DFT results

BaMg2ZnGa [I4mm] was studied in r2SCAN meta-GGA, where its interband ε2 (0.5 eV) equals 39, its interband ε2 (0.75 eV) equals 30, its interband ε2 (1 eV) equals 32, its interband ε2 (1.25 eV) equals 26, its interband ε2 (1.5 eV) equals 17 and its interband ε2 (2 eV) equals 19.
Within r2SCAN meta-GGA, CaCu5Al2 [Immm] is found to have an interband ε2 (0.5 eV) of 108, an interband ε2 (0.75 eV) of 65, an interband ε2 (1 eV) of 40, an interband ε2 (1.25 eV) of 26, an interband ε2 (1.5 eV) of 18 and an interband ε2 (2 eV) of 6.0.
Within r2SCAN+rVV10, KLiAg2Cl6 [P1] is found to have an interband ε2 (3 eV) of 1.4 and an interband ε2 (5 eV) of 0.17.
ordered Ba0.5Sr0.5Al [Amm2] was studied in r2SCAN meta-GGA, where its interband ε2 (0.5 eV) equals 28, its interband ε2 (0.75 eV) equals 18, its interband ε2 (1 eV) equals 16, its interband ε2 (1.25 eV) equals 18, its interband ε2 (1.5 eV) equals 16 and its interband ε2 (2 eV) equals 9.8.